Simulation summary

Formula, Space group, System, Method, Remark, Result
Fe2ZnAl, No. 119, "(100) surface plane, 5.4 Å film", vdW-DF2, doubtful, spin polarisation near the Fermi level -47.75 %
YVOSe2, No. 12, -, DFT-r2SCAN, -, spin polarisation near the Fermi level 90.21 %; largest spin moment on one atom 1.944 μB
FePtPdNi5, No. 38, "substitutional Au on the Pt site, 1 in 4", optPBE-vdW, "doubtful: the average over energy may be far from the value at the Fermi level itself, and can even change the other way", spin polarisation near the Fermi level -47.78 %
Ni2CuAl, R-3m, "Si substituting for Al, 25% Si", DFT-r2SCAN, "doubtful: the average over energy may be far from the value at the Fermi level itself, and can even change the other way", spin polarisation near the Fermi level -41.72 %
FeIr3, No. 221, "substitutional Pt on the Ir site, 16.7% Pt", DFT-PBEsol, -, spin polarisation near the Fermi level 12.73 %; net spin moment of the cell 6.433 μB
Co2FeSi, Fm-3m, "Li substituting for Fe, 1 in 8", DFT-PBEsol, doubtful, spin polarisation near the Fermi level -54.06 %
L12 MnPt3, Pm-3m, -, DFT-HSE06, doubtful, spin polarisation near the Fermi level 7.10 %
Ir2O2F3, -, "slab cut parallel to the (001) plane, about 11 Å thick (on the ordered crystal's own axes), with Cl for the outermost F", DFT-r2SCAN, -, spin polarisation near the Fermi level -16.69 %; largest spin moment on one atom 1.021 μB
SrPdMnGe2, I-4m2, "neutral Mn-on-Pd antisite, 25-atom cell", DFT-r2SCAN, "doubtful: the run may have ended in a false, metastable or unconverged electronic or spin state", spin polarisation near the Fermi level 19.14 %; net spin moment of the cell 22.49 μB
Co5Ga3Sn2, No. 11, "neutral antisite Co on the Sn sublattice (11-fold site), 40-atom cell", DFT-r2SCAN, -, spin polarisation near the Fermi level -48.12 %; largest spin moment on one atom 2.004 μB
six-layer hexagonal BaRuO3, -, "substitutional Mn on the Ru site (site 2 of 2), 1 in 6", DFT-r2SCAN, "doubtful: the run may have ended in a false, metastable or unconverged electronic or spin state", spin polarisation near the Fermi level -17.68 %; net spin moment of the cell 5.38 μB
Co3Pd2Ni3, R3m, "(11-20) surface, 3.8 Å film", DFT-PBEsol, doubtful, spin polarisation near the Fermi level -75.29 %
Mg6MnFeO8, No. 123, -, DFT-r2SCAN, -, spin polarisation near the Fermi level 99.99 %; largest spin moment on one atom 4.269 μB
Fe5Co3Pd2, No. 123, "(110) surface plane, 7.7 Å film", DFT-HSE06, doubtful, spin polarisation near the Fermi level 19.11 %
UCoAs2, No. 129, "neutral N in an interstitial position, 32-atom cell", DFT-PBEsol, -, spin polarisation near the Fermi level 41.52 %; largest spin moment on one atom 1.300 μB
CrIr, No. 123, "(110) surface plane, 5.6 Å film", TASK, "doubtful: the run may have ended in a false, metastable or unconverged electronic or spin state", spin polarisation near the Fermi level 48.50 %; largest spin moment on one atom 3.734 μB